Crystal & Symmetry & Case & Functional & Result \\
\hline
ordered SrHf₀.₅Zr₀.₅O₃ & I4/m, No. 87 & - & DFT (r2SCAN) & minimum optical phonon frequency ω_min at the Γ point (imaginary modes negative) -79.26 1/cm \\
SnSiO4 & Cmmm & -0.75% biaxial strain in the (001) plane & DFT-PBEsol & minimum optical phonon frequency ω_min at the Γ point (imaginary modes negative) 130.2 1/cm; direction-averaged optical dielectric constant 4.050 \\
MgHfCs₂Br₆ & P-3m1, No. 164 & - & RPBE & minimum optical phonon frequency ω_min at the Γ point (imaginary modes negative) -68.96 1/cm \\
ordered Cd₀.₅Zn₀.₅Te & P3m1, No. 156 & - & DFT-PBEsol & minimum optical phonon frequency ω_min at the Γ point (imaginary modes negative) 30.80 1/cm \\